Calculated properties

SiB2 (C222), spin-restricted | DFT-r2SCAN | formation enthalpy 0.07 eV atom⁻¹
Ni3Ga2Ge (Pmma) | DFT-r2SCAN | theoretical density 7.76 g/cm3 | energy relative to the most stable decomposition products -5 meV atom⁻¹ | cohesion energy 4.28 eV atom⁻¹ | density of states at the Fermi energy 0.49 per eV per atom
Si(SeO3)2 (P6_3mc) | diffusion Monte Carlo on cohesion (with LDA's fixed nodes, against r2SCAN) | DMC correction to the cohesive energy -0.18 eV atom⁻¹
ScMoO2 (P-1) | DFT-r2SCAN | formation enthalpy -2.69 eV atom⁻¹